Computed values

crystal  system  theory  remark  result
Σ9(221)[1-10] STGB in CsCl-type NiAl with P substituted for Al  4.06 solute atoms per nm²  r²SCAN + Landauer transport  this method missed its lab check on pure metals' clean boundaries; a lower structure may exist; the solute changed the boundary's structure; may not be converged  specific resistance added to the clean boundary's 0.060 fΩ m²; specific resistance 1.17 fΩ m²; mean electron reflection probability 55.4 %; Landauer conductance per area 0.4731 ×10¹⁵ S/m²
sulfur at a Σ7 (321)[-111] symmetrical tilt grain boundary in face-centered cubic copper  substituting for Cu, 4.18 solute atoms per nm²  PBEsol + Landauer transport  the same calculation in r2SCAN missed its lab check on pure metals' clean boundaries; may not be converged  specific resistance added to the clean boundary's 0.477 fΩ m²; specific resistance 0.632 fΩ m²; mean electron reflection probability 42.0 %; Landauer conductance per area 0.6639 ×10¹⁵ S/m²
O at the Σ3 (111)[1-10] STGB of Mo (bcc)  interstitial, 5.82 solute atoms per nm²  PBEsol + Landauer transport  the same calculation in r2SCAN missed its lab check on pure metals' clean boundaries  specific resistance added to the clean boundary's 0.123 fΩ m²; specific resistance 0.892 fΩ m²; mean electron reflection probability 52.7 %; Landauer conductance per area 0.5908 ×10¹⁵ S/m²
S substituting for Co at the Σ9 (221)[1-10] symmetric tilt grain boundary in fluorite CoSi2  2.36 solute atoms per nm²  PBEsol + Landauer transport  the same calculation in r2SCAN missed its lab check on pure metals' clean boundaries; the solute hardly binds there; the solute's site lies off the boundary plane; the solute changed the boundary's structure; may not be converged  specific resistance added to the clean boundary's 0.85 fΩ m²; specific resistance 2.75 fΩ m²; mean electron reflection probability 69.2 %; Landauer conductance per area 0.2521 ×10¹⁵ S/m²
P-for-Si substitution at the (011) twin boundary of MnP-structure NiSi  1.51 solute atoms per nm²  LAK + Landauer transport  the same calculation in r2SCAN missed its lab check on pure metals' clean boundaries; may not be converged  specific resistance added to the clean boundary's -0.040 fΩ m²; specific resistance 1.84 fΩ m²; mean electron reflection probability 50.8 %; Landauer conductance per area 0.2755 ×10¹⁵ S/m²
interstitial C at the hcp Ru (12 -10 -2 3)/(-4 -6 10 13) asymmetric 53° boundary  site ranked 77 of 123 from the most stable by a learned potential, 0.77 solute atoms per nm²  PBEsol + Landauer transport  the same calculation in r2SCAN missed its lab check on pure metals' clean boundaries  specific resistance added to the clean boundary's 0.039 fΩ m²; specific resistance 0.827 fΩ m²; mean electron reflection probability (incident from the (12 -10 -2 3) grain) 53.1 %; mean electron reflection probability (incident from the (-4 -6 10 13) grain) 60.1 %; Landauer conductance per area 0.6848 ×10¹⁵ S/m²
C at the Σ5 (210)[001] symmetric tilt grain boundary in fcc Ir  interstitial, 1.21 solute atoms per nm²  PBEsol + Landauer transport  the same calculation in r2SCAN missed its lab check on pure metals' clean boundaries; may not be converged  specific resistance added to the clean boundary's 0.006 fΩ m²; specific resistance 0.454 fΩ m²; mean electron reflection probability 48.4 %; Landauer conductance per area 1.066 ×10¹⁵ S/m²
F-decorated Σ5 (310)[001] symmetric tilt grain boundary in bcc W  interstitial, 1.26 solute atoms per nm²  LAK + Landauer transport  the same calculation in r2SCAN missed its lab check on pure metals' clean boundaries; may not be converged  specific resistance added to the clean boundary's 0.1 fΩ m²; specific resistance 1.38 fΩ m²; mean electron reflection probability 51.4 %; Landauer conductance per area 0.3720 ×10¹⁵ S/m²
Ru at the Σ5 [001] symmetric tilt grain boundary with (210) boundary plane in fcc Rh  substituting for Rh, 6.19 solute atoms per nm²  r²SCAN + Landauer transport  this method missed its lab check on pure metals' clean boundaries; may not be converged  specific resistance added to the clean boundary's 0.126 fΩ m²; specific resistance 0.435 fΩ m²; mean electron reflection probability 50.6 %; Landauer conductance per area 1.164 ×10¹⁵ S/m²
RuAl (CsCl structure) Σ3 (112)[1-10] STGB containing W substituted for Al  1.15 solute atoms per nm²  LAK + Landauer transport  the same calculation in r2SCAN missed its lab check on pure metals' clean boundaries; may not be converged  specific resistance added to the clean boundary's 0.045 fΩ m²; specific resistance 0.742 fΩ m²; mean electron reflection probability 50.3 %; Landauer conductance per area 0.6779 ×10¹⁵ S/m²